formula	case	theory	remark	result
initially bare Cu(111), then modified (added O: 1.5 per nm²)	recoil ejection of CuO from the surface, kick along the outward normal to the group CuO as a whole with ligands that it shared with its neighbours, which has 9 Cu-Cu and 2 O-Cu bonds to the surface and whose Cu lies 1.09 Å below the highest atom, 0.66 nm² cell at 0 K	RPBE on r2SCAN geometries	the same calculation in r2SCAN missed its lab check on differences between elements' cohesive energies	frozen-atom removal energy (to take neutral CuO far away with every atom frozen) 4.75 eV
adsorbed CH₃CNC(CH₂)CH₂ on θ-CuAl₂(101) with mixed Al/Cu termination	-	r2SCAN+rVV10//rev-vdW-DF2	the same calculation in rev-vdW-DF2 missed its lab check	formation energy (against CH4(g), NH3(g) and H2(g)) 5.80 eV
AlN	defect pair of a substitutional Li impurity at the Al site and a N vacancy (LiAl–VN), charge +2, spin 1/2, about Cs symmetry, nucleus: Al with 4 N at 1.89 to 1.90 Å, 2.87 Å from the atom with the most spin	PBEsol on HSE06 geometries	-	quadrupole coupling eQVzz/h of ²⁷Al 1.46 MHz; net spin on the atom (in its Voronoi cell) -0.002 electrons
bond scission CH₃CH₂I(a) → CH₃CHI(a) + H(a) on Ru(0001) with an ethylbenzene adlayer of 1.3 molecules/nm²	1.59 nm² cell, PhEt: ethylbenzene	rev-vdW-DF2	this method missed its lab check on clean surfaces' barriers; any barrier to entering the layer is left out; further bonds break past the saddle; the top lies below the separated reactants or products	energy of the transition state relative to the gas-phase reactant -0.29 eV
Hf-substituted 2H-WS₂ (P63/mmc, 4.17% of W replaced, N_Hf = 7.7×10²⁰ cm⁻³)	layered bulk crystal, periodic neutral dopants, pristine r2SCAN+rVV10 cell, no SOC	LAK on r2SCAN+rVV10 geometries	not checked against measurements; its carriers just fill a band of the ordered array, and might be free in a random alloy	shift on doping of the lowest level into which the conduction band edge splits -0.026 eV; spectral weight of the lowest level into which the conduction band edge splits 20 %; shift on doping of the second-lowest level into which the conduction band edge splits 0.031 eV; spectral weight of the second-lowest level into which the conduction band edge splits 34 %; shift on doping of the third-lowest level into which the conduction band edge splits 0.103 eV; spectral weight of the third-lowest level into which the conduction band edge splits 40 %
chlorine-terminated Si₀.₅Ge₀.₅ (100) in the 2×1 reconstruction with singly capped dimer atoms	one impact of a neutral 50 eV Kr atom, incident along the surface normal, on a trajectory passing 0.53 Å from the Cl atom 2.0 Å above the top and 1.22 Å from the Ge atom at the top, substrate at 0 K	r2SCAN molecular dynamics	not checked against measurements; the slab is thin for this impact; one trajectory, not a mean	kinetic energy of the reflected Kr 2.06 eV; share of its energy that the reflected Kr keeps 4.1 %; exit angle of the reflected Kr (from the normal) 25 degrees; scattering angle of the reflected Kr (from its incident direction) 155 degrees
gas-phase dissociative ionization e⁻ + AcOnBu → CH3CH2CH2CH2O + CH3CO⁺ + 2 e⁻	parent molecule: butyl acetate	CCSD(T)//ωB97X-D3(BJ)	-	thermochemical threshold energy at 0 K 11.20 eV
2H-Se₂W	defect pair of a substitutional Ta impurity at the W site and a Se vacancy (TaW–VSe), 2H polytype, at the measured lattice, charge -1, atom: Ta with 5 Se at 2.54 to 2.57 Å and 2 W at 3.09 Å, part of the defect	r2SCAN	-	Bader charge of Ta (ground state) 1.39 e